Computed values

crystal  symmetry  functional  remark  heat of formation [eV/atom]  observed
SrCa₂Zn₅Ga₄  C2  HSE06  -  -0.3  -
BaWO₄  P2₁/m  SOGGA  doubtful: it includes the strain energy of another functional's geometry  -2.6  BaWO4 (tetragonal, I41/a): formation enthalpy = -1634 kJ/mol
Co₁₀NiCu  P3m1  SOGGA  doubtful: it includes the strain energy of another functional's geometry  0.0  -
LuCuPbSe₃  Cmcm  LDA  doubtful: it includes the strain energy of another functional's geometry  -1.0  -
ScInGaAlN4  Pm  PET-MAD-S 1.6 (machine-learned potential)  -  -1.0  -
TiHfPt₂Se₈  P2/m  r2SCAN-L  doubtful: it includes the strain energy of another functional's geometry  -0.8  -
Ru₃Ir₂Ni  P3m1  r2SCAN  -  0.0  -
Ti₂CuAl₃  P6₃/mmc  LDA  doubtful: it includes the strain energy of another functional's geometry  -0.4  -
Zr₂Ti₂BiSb  I4mm  r2SCAN  -  -0.5  -
RuAl₈  I4/mmm  HSE06  doubtful: it includes the strain energy of another functional's geometry  -0.2  -
Ga4Al2P4SbAs  Cmmm  TPSS  doubtful: it includes the strain energy of another functional's geometry  0.0  -
Cd₅HgS₂Se₄  P3  PBEsol+D3  doubtful: it includes the strain energy of another functional's geometry  -0.5  -
Zr₄NbZn₅  P4/mmm  optB88-vdW  doubtful: it includes the strain energy of another functional's geometry  -0.2  -
Y₂NiSi₂  C2/m  LDA  doubtful: it includes the strain energy of another functional's geometry  -0.9  -
PtPd₄Se₈  R3̄m  HSE06  -  -0.3  -
La3Ni3Ge2  Cmcm  BEEF-vdW  doubtful: it includes the strain energy of another functional's geometry  -0.6  -